Computed values

WC predicts that In2Se (indium selenide) (space group P-3m1, trigonal) has a density of states within about 0.2 eV of the Fermi energy of 0.299 states/eV per atom and an average band velocity magnitude at EF of 9.153 10⁵ m/s.